First-principles data

We ran DFT (PBEsol) on Hf₂Zr₂TiN₅ (space group I4mm) and found that its energy of formation is -1.88 eV per atom.
When orthorhombic perovskite ScVO₃ is calculated with DFT (r2SCAN), the energy of formation is -3.23 eV per atom.
When BaSr3Pd (space group I4mm) is calculated with optPBE-vdW (remark: doubtful: it includes the strain energy of another functional's geometry), the energy of formation is -0.32 eV per atom.
We ran vdW-DF-cx on Ag₂Ti₂HfS₆ (space group P3̄1m) (remark: doubtful: it includes the strain energy of another functional's geometry) and found that its energy of formation is -1.25 eV per atom.
When Nb₃VS₈ (space group Imm2) is calculated with HSE06+D3(BJ) (remark: doubtful: it includes the strain energy of another functional's geometry), the energy of formation is -1.24 eV per atom.
We ran hybrid DFT (HSE06) on Nb₆Mo₅Co (space group Immm) (remark: doubtful: it includes the strain energy of another functional's geometry) and found that its energy of formation is -0.08 eV per atom.
We ran PET-MAD-S 1.6 (machine-learned potential) on Zr6SiSb2 (space group P-62m) and found that its energy of formation is -0.82 eV per atom.
We ran DFT (r2SCAN) on BaPdBiSb (space group Cmcm) (remark: doubtful: it includes the strain energy of another functional's geometry) and found that its energy of formation is -0.82 eV per atom.
When RhAl₄Ge (space group I4₁/amd) is calculated with DFT (PBEsol), the energy of formation is -0.42 eV per atom.
We ran hybrid DFT (HSE06) on KLi₂As (space group Pmmn) and found that its energy of formation is -0.68 eV per atom.
We ran PET-OMat-S+D3(BJ) (machine-learned potential) on Ge3As2P (space group C2/m) (remark: doubtful: it relaxed to a cell whose proportions differ from the given one's by over 8%) and found that its energy of formation is -0.01 eV per atom.
We ran DFT-LDA on MnNi₂S₆ (space group C2/m) (remark: doubtful: it includes the strain energy of another functional's geometry) and found that its energy of formation is -0.43 eV per atom.